First-principles data

| Crystal | Symmetry | System | Theory | Remark | Result |
|---|---|---|---|---|---|
| the reaction CH3OH* → CH2OH* + H* on Rh(111) precovered with 3.0 CH2CHCH2 per nm² | - | 1.01 nm² cell | optB88-vdW//rev-vdW-DF2 | not checked against measurements | ΔrE for separately adsorbed species 0.05 eV |
| CsCl-type IrAl(110) roughened by a half-monolayer strip of its own atoms between two straight steps | - | about 12.7 Å between adjacent steps, 76 Å² simulation cell area | LAK + Boltzmann transport | the same calculation in r2SCAN missed its lab check on pure metals | 1 − p, with p the Fuchs specularity parameter (0 for specular reflection) 0.445; ⟨Δρ·d⟩ per surface, average over current directions, thick film 21.74 μΩ cm nm; thick-film resistivity increase times thickness per surface for current along [001], parallel to the steps 9.16 μΩ cm nm; excess resistivity–thickness product per surface in the thick-film limit, with current along [1-10] normal to the step edges 34.25 μΩ cm nm |
| Al3 Os2 | I4/mmm | migration of a lattice Os atom into a neighboring V_Os site, jump distance 3.11 Å, fractional displacement (0, -1, 0) | PBEsol + a wind-force scattering model | the same calculation in r2SCAN missed its lab check; its sign is often wrong in transition metals | wind effective charge–resistivity product K for current along the hop direction (negative if the atom is pushed with the electrons) -482 μΩ·cm |
| atomic Cl adsorbed on bare C54-TiSi2(001) | - | areal density of adsorbates: 0.64 nm⁻² | r2SCAN+rVV10 | the clean slab may have lower forms; the thin slab distorts; the surface is metastable, as it has a lower form; a bond of the surface opens | substrate deformation energy E_def,sub 0.52 eV; E_int between the deformed adsorbate and surface -4.74 eV; ΔEc,nl on adsorption (nonlocal dispersion term) -0.12 eV; adsorption ΔZPE 0.03 eV; highest adsorbate harmonic frequency 292 cm^-1 |
| isolated system of one neutral chlorine atom and one neutral silver atom | - | energies in the center-of-mass system, collision at zero impact parameter, lowest state found | scalar-relativistic r2SCAN | not checked against measurements | minimum internuclear distance at a collision energy of 1000 eV 0.567 Å; minimum internuclear distance at a collision energy of 3000 eV 0.3861 Å |
| HfN (hafnium nitride) | Fm-3m | Na_{i} center | PBEsol on r2SCAN geometries | not checked against measurements | E_sol(Na) vs. bulk Na 9.90 eV |
| aqueous cleavage of the Si-O bond of SiF3-OSiH3 (a cluster model of SiO2) by water (helped by NH4⁺) | - | 3 added explicit waters, c(etchant) = 1 mol/L, along the associative path | LC-ωPBE-D3(BJ)/SMD//B3LYP-D4 | this method missed its lab check; the change with temperature is unreliable | common logarithm of the transition-state theory (TST) rate per bond per second in 1 molar etchant at 80 °C 4.3 |
| In vacancy near the amorphous-Al2O3/bixbyite-In2O3(001) interface | - | distance to interface 1: 3.7 Å, bixbyite In2O3 side | HSE | one site in one model; shallow levels aren't counted | thermodynamically stable charge state q at EF = Ev of bixbyite In2O3 1 e; q_stable (EF = E_CBM of bixbyite In2O3) -3 e |
| elementary step CCHC* + * → CCC* + H* on Al3Ti(110) with Al termination | - | - | rev-vdW-DF2 | not checked against measurements | ΔrE for separately adsorbed species -0.05 eV |
| gas-phase dissociative ionization e⁻ + GeH3(OMe) → GeH3 + OCH3⁺ (rearranged) + 2 e⁻ | - | - | B2GP-PLYP-D3(BJ)//ωB97X-D3(BJ) | not checked against measurements | thermodynamic threshold energy at 0 K 10.92 eV |
| clean Pt(111) surface | - | MoOCl4 adsorbed, 1.07 nm² surface unit cell | RPBE//r2SCAN+rVV10 | not checked against measurements; its electronic state is in doubt | adsorption energy for molecular (undissociated) adsorption, negative if favourable 0.22 eV |
| reaction SiN(CH3)2* → N(CH3)2* + Si* on Si-terminated ZrSi2(021) (axes c < a < b) | - | - | r2SCAN+rVV10//rev-vdW-DF2 | the same calculation in rev-vdW-DF2 missed its lab check | activation energy from the adsorbed reactant 1.03 eV |
| InGaZnO4 (IGZO) | P2/m | O_{i}–H_{i} complex, Ga and Zn ordered in rows, charge -1, atom: Ga with 6 O at 1.92 to 2.11 Å, 1.9 Å from the defect | PBEsol ΔSCF on r2SCAN geometries | such values missed their lab check, which had only other elements | Ga 2p core-electron binding energy shift (ΔCEBE) relative to the pristine lattice -0.66 eV |
| the gas-phase ion-pair formation e⁻ + MoO2I → MoO2⁺ + I⁻ + e⁻ | - | - | B2GP-PLYP-D3(BJ)//ωB97X-D3(BJ) | not checked against measurements; spin-contaminated | thermodynamic threshold energy at 0 K 9.08 eV |
| amorphous Ga2O3 | - | Ga atom (bonded to 4 O; 2.73 Å from the defect) at an O vacancy (charge +2; the missing O was bonded to 2 Ga; nearest metals Ga at 2.4 Å, Ga at 2.7 Å, Ga at 3.0 Å, Ga at 3.3 Å and Ga at 3.5 Å) | HSE06 on r2SCAN geometries | such values missed their lab check; a learned potential made the glass | C_Q(⁷¹Ga) -28.9 MHz |
| ion-pair production in the gas phase (e + Co(PF3)3 → Co(PF3)2⁺ + PF3⁻ + e) | - | - | ωB97M-V//ωB97X-D3(BJ) | not checked against measurements | thermodynamic threshold energy at 0 K 8.28 eV |
| dehydrated amorphous SiO2 surface exposing strained silicon atoms and bearing 1.4 free OH groups per square nanometer | - | surface O atom (bonded to O and Si; 0.7 Å below the adsorbate-free surface's top heavy atom; one of 2 alike) beside reacted F2 (split into 2 × F (on Si)), adsorbed at an areal density of 0.69/nm² | r2SCAN on r2SCAN+rVV10 geometries | one small patch, and a learned potential made the glass; the surface is metastable, as it has a lower form; other products may be lower | ground-state QTAIM charge of O -0.80 e |
| the reaction Mo(N(CH3)2)(NH2)* → Mo(NH2)* + N(CH3)2* on Mo/N-terminated β-Mo2N(001) | - | - | r2SCAN+rVV10//rev-vdW-DF2 | this method puts whole depositions too far uphill | ΔrE for separately adsorbed species 0.95 eV |
| gaseous CuCp(C2H4)⁺ | - | doublet, cation of: (cyclopentadienyl)(ethylene)copper | ωB97X-D3(BJ) | - | E_ZPE 3.696 eV |
| isolated system of one neutral beryllium atom and one neutral tellurium atom | - | putative electronic ground state | scalar-relativistic r2SCAN | - | energy difference ΔE between the second-lowest and lowest electronic configurations found at a separation of 2 Å 0.78 eV |
| La3V2N6 | I4/mmm | r2SCAN structure | HSE | - | resistivity–mean free path product for transport along a, constant-λ approximation 23.6 ×10⁻¹⁶ Ω m²; ρ₀λ product along c (constant mean free path approximation) 982 ×10⁻¹⁶ Ω m²; ρλ (constant λ, from direction-averaged σ) 35.0 ×10⁻¹⁶ Ω m² |
| abstraction reaction WF6 + H → WF5 + HF in the gas phase | - | - | ωB97M-V//ωB97X-D3(BJ) | - | Eckart tunnelling correction κ for the highest-energy TS at 100 °C 64; Eckart tunnelling correction κ for the highest-energy TS at 200 °C 9; Eckart tunnelling correction κ for the highest-energy TS at 300 °C 4; Eckart tunnelling correction κ for the highest-energy TS at 400 °C 2.6 |
| gaseous BEt3 | - | name: triethylborane | CCSD(T)//ωB97X-D3(BJ) | - | vertical IE 10.19 eV; IE_ad 9.23 eV |
| gaseous W(OH) | - | name: hydroxotungsten | ωB97X-D3(BJ) | a ground state's spin is unsure | internuclear separation R(W–O) 1.842 Å |